Calculated properties

## half-reaction [WO(OH)₂(H₂O)₃]⁺(aq) + H⁺(aq) + e⁻ → [W(OH)₃(H₂O)₃]⁺(aq)
LC-ωPBE-D3(BJ)/SMD//B3LYP-D4 with no outer waters results
remark: the same calculation in ωB97M-V/SMD missed its lab check; the method's mean absolute error on like measurements is 0.44 V
standard reduction potential vs. SHE: -0.54 V

## amorphous In-Ga-Zn-O (In:Ga:Zn = 2:1:1), O atom (neighbours Zn at 1.99 Å (which has 4 O), Ga at 2.03 Å (5 O), In at 2.13 Å (5 O), In at 2.15 Å (5 O)), defect-free, quenched sample 1, 1 eV broadening, energy scale calibrated to ZnO's measured peak
LAK with a full core hole on r2SCAN geometries results
remark: such values missed their lab check; a learned potential made the glass
O K-edge XANES onset energy at σ = 0.25 Mb: 532.08 eV
E_centroid (O K-edge XAS, 528–548 eV): 538.44 eV
O K-edge XAS peak position (1st of 4 peaks): 534.6 eV
O K-edge absorption peak energy (2nd of 4 peaks): 539.0 eV
E_peak (O K-edge absorption, peak 3 of 4): 541.5 eV
location of the 4th of 4 maxima in the O K-edge absorption cross-section: 546.8 eV

## amorphous InGaZnO4, O atom (bonded to 2 In and 2 Ga; 2.86 Å from the defect) (the lower in coupling of 2 such) at an O vacancy holding one H (charge -1; as H on metal; the missing O was bonded to 3 In and 1 Zn; nearest metals Zn at 1.5 Å, Zn at 1.7 Å, Zn at 1.8 Å, Zn at 2.4 Å and Zn at 3.2 Å)
HSE06 on r2SCAN geometries results
remark: such values missed their lab check; a learned potential made the glass; metals trap two of the electrons, and in HSE06 such forms are almost never as stable as charge +1; includes a lasting rearrangement of the glass
C_Q(¹⁷O): -3.21 MHz

## Pt (Fm3̄m, cubic), free-standing (110) nanofilm (thickness 0.42 nm), 3 atomic layers
DFT (PBEsol) results
DOS at EF: 1.67 states/(eV atom)

## cubic Y₂O₃ (Ia3̄, cubic), K_{Y} defect, on the 8a site with 6 O neighbours at a mean 2.28 Å
hybrid DFT (HSE06) results
most positive stable charge state: 1 e
lower limit of the stable charge states: -2 e

## amorphous SiO2 with 4.1 OH per nm², reaction Ru(tmm)(CO)3 → Ru(tmm)(CO)2* + CO (Ru(tmm)(CO)3 = tricarbonyl(trimethylenemethane)ruthenium) at a full inhibitor layer of 2,2,6,6-tetramethyl-3,5-heptanedione (enol) (bound by Hthd + OH* → C11H19O2* + H2O; 1.4 per nm²), less one molecule per cell,, 1.45 nm² cell, gas at 10 Pa
transition-state theory on ωB97M-V//r2SCAN+rVV10 results
remark: not checked against measurements; from a constrained structure, not a true saddle; one patch of a glass that a learned potential made; the constraint may raise the top; the slab has a lower form; with estimated vibrations
base-10 logarithm of the per-site net rate in s⁻¹ at 150 °C, assuming no competing reactions: -18.4
base-10 logarithm of the per-site net rate in s⁻¹ at 250 °C, assuming no competing reactions: -15.2
base-10 logarithm of the per-site net rate in s⁻¹ at 350 °C, assuming no competing reactions: -13.0

## gas-phase reaction CoCp2 → Co + [CH]1[CH][CH][CH]([CH]2[CH][CH][CH][CH]2)[CH]1
r2SCAN+rVV10//PBE0-D3(BJ) results
remark: the same calculation in ωB97M-V missed its lab check on main-group barriers; the saddle lies below the separated products; a ground state's spin is unsure; a bond opens before this saddle, over an unknown barrier; the products need a change of spin
ΔH‡ at 298 K for one step: 268.4 kJ mol⁻¹

## hydroxylated hexagonal La₂O₃(0001) (10.0 OH/nm²), C atom (in C2H5S; bonded to 2 H, C and S) of the adsorbed product of the step OH* + EtSH → SEt* + H2O, coverage 0.83 per nm²
HSE06 ΔSCF on r2SCAN+rVV10 geometries results
remark: not checked against measurements; one of several forms of this termination; the surface is metastable, as it has a lower form; the product may have lower forms; a little less sure, as it converged slowly
core-level C 1s binding-energy shift (relative to C bonded to 2 H, C and S in gaseous EtSH): -2.21 eV

## fluorinated β-Ga2O3(010), with 11.6 F per nm², reaction Ga(C2H5)* + F* + C2H6(g) → Ga(C2H5)2* + HF(g) at a top Ga atom (originally bonded to 3 F and 2 O), 1.37 nm² cell
ωB97M-V//r2SCAN+rVV10 results
remark: not checked against measurements; a state may be metastable; the surface is metastable, as it has a lower form
reaction energy for uptake of the ligand: 2.11 eV

## bare monoclinic HfO2(-111), ordered monolayer of the thiol C12H10S (R-SH → RS* + H*, R = biphenyl-4-yl, H* on a surface anion), 2.29 molecules per nm², 1 per cell
rev-vdW-DF2 results
remark: this kind of calculation missed its lab check
SAM thickness (uncoated surface's top atom to molecules' top atom, H atoms excluded): 5.9 Å

## gaseous SnMe3(CH2SiMe3), name: trimethyl(trimethylsilylmethyl)tin
ωB97M-V//ωB97X-D3(BJ) results
remark: not checked against measurements
vertical IP: 9.09 eV
AIE: 8.28 eV

## SrRu₂P₂ (I4/mmm, tetragonal), r2SCAN structure
DFT (PBEsol) results
⟨vF⟩: 5.69 ×10⁵ m/s